DFT results

| Crystal | System | Method | Remark | Result |
|---|---|---|---|---|
| OH-terminated amorphous HfO2 (6.7 OH nm⁻²) | reaction Si2H6 → SiH3* + SiH3*, simulation cell cross-section 1.19 nm² | r2SCAN+rVV10 | one patch of a glass that a learned potential made; other bonds change too | Bader charge of the reacting Hf atom at the transition state 2.66 e; Bader charge of the reacting O atom at the transition state -1.54 e |
| bare (100) face of TiN | Mo(CO)6 adsorbed on a full inhibitor layer of 1-octanethiol (bound by OctSH → C8H17S* + ½ H2; 5.6 per nm²), simulation cell cross-section 1.78 nm² | r2SCAN+rVV10 | not checked against measurements | molecular adsorption energy (negative if bound) -0.31 eV |
| clean W(110) | reaction HfCl4 → HfCl3* + Cl* at a full inhibitor layer of pinacolborane (bound by HBpin → BC6H12O2* + ½ H2; 2.7 per nm²), 1.48 nm² surface unit cell, gas-phase pressure of 10 Pa | transition-state theory on optB88-vdW//r2SCAN+rVV10 | not checked against measurements; from a constrained structure, not a true saddle; the inhibitors move aside, over an unknown barrier; the top may be a constrained point on the way into the layer; with estimated vibrations | Arrhenius activation energy of the reaction from the adsorbed state (250 °C) 1.10 eV; log10 of the rate constant of the reaction from the adsorbed state in s⁻¹ (250 °C) 1.0; log10 of the reverse rate constant in s⁻¹ (250 °C) 5.6; log10 of the forward rate per site in s⁻¹, ignoring the reverse reaction (250 °C) -6.8 |
| OH-terminated amorphous Al2O3 (7.2 OH nm⁻²) | reaction WOCl4 → WOCl3* + Cl* at a full inhibitor layer of aniline (bound by aniline + OH* → C6H6N* + H2O; 4.5 per nm²), less one molecule per cell,, 1.11 nm² surface unit cell, gas-phase pressure of 10 Pa | transition-state theory on HSE06-D3(BJ)//r2SCAN+rVV10 | not checked against measurements; from a constrained structure, not a true saddle; its electronic state is in doubt; one patch of a glass that a learned potential made; the product can fall back, so it assumes a further step that takes 1 s; the slab has a lower form; with estimated vibrations | log10 of the net rate per site in s⁻¹, ignoring competing reactions (250 °C) -26.5; log10 of the net rate per site in s⁻¹, ignoring competing reactions (400 °C) -23.9; log10 of the net rate per site in s⁻¹, ignoring competing reactions (550 °C) -22.3 |
| wurtzite CoO(0001) with 5.7 bridging OH per nm² (a model of native cobalt oxide) | reaction C4H9S* + H2O → BuSH + OH* at a full inhibitor layer of butanethiol (bound by BuSH + OH* → C4H9S* + H2O; 5.7 per nm²), 1.40 nm² surface unit cell, gas-phase pressure of 10 Pa | transition-state theory on r2SCAN+rVV10 | this method missed its lab check on layers' densities and losses; includes a rearrangement of the surface; may be too slow, as its settled product isn't used | log10 of the net rate per site in s⁻¹, ignoring competing reactions (150 °C) -8.6; log10 of the net rate per site in s⁻¹, ignoring competing reactions (250 °C) -5.7; log10 of the net rate per site in s⁻¹, ignoring competing reactions (350 °C) -3.7; log10 of the net rate per site in s⁻¹, ignoring competing reactions (450 °C) -2.3 |
| OH-terminated amorphous SiO2 (4.1 OH nm⁻²) | reaction RuCpEt(CO)2 → Ru(C5H5)Et(CO)* + CO (RuCpEt(CO)2 = dicarbonyl(cyclopentadienyl)(ethyl)ruthenium) at a full inhibitor layer of bis(dimethylamino)dimethylsilane (bound by SiMe2(NMe2)2 + H* → SiC4H12N* + C2H7N; 2.1 per nm²), 1.45 nm² surface unit cell, gas-phase pressure of 10 Pa | transition-state theory on HSE06-D3(BJ)//r2SCAN+rVV10 | not checked against measurements; from a constrained structure, not a true saddle; one patch of a glass that a learned potential made; the slab has a lower form; with estimated vibrations | log10 of the rate constant of the reaction from the adsorbed state in s⁻¹ (250 °C) -14.1 |
| clean Cu(111) | reaction HfCl4 → HfCl4* (between the inhibitors) at a full inhibitor layer of p-toluidine (bound by toluidine → C7H8N* + ½ H2; 4.0 per nm²), less one molecule per cell,, 1.48 nm² surface unit cell, gas-phase pressure of 10 Pa | transition-state theory on r2SCAN+rVV10 | not checked against measurements; from a constrained structure, not a true saddle; the inhibitors move aside, over an unknown barrier; the top may be a constrained point on the way into the layer; with estimated vibrations | Arrhenius activation energy of the reaction from the adsorbed state (250 °C) 0.46 eV; log10 of the prefactor of the reaction from the adsorbed state in s⁻¹ (250 °C) 13.1; log10 of the rate constant of the reaction from the adsorbed state in s⁻¹ (250 °C) 8.7; log10 of the reverse rate constant in s⁻¹ (250 °C) -3.8; log10 of the reaction probability per collision (250 °C) -3.6 |
| bare Ru(0001) | triisobutylaluminium adsorbed on a full inhibitor layer of butanethiol (bound by BuSH → C4H9S* + ½ H2; 5.7 per nm²), 1.57 nm² cell | optB88-vdW//r2SCAN+rVV10 | not checked against measurements | molecular adsorption energy (negative if bound) -0.98 eV |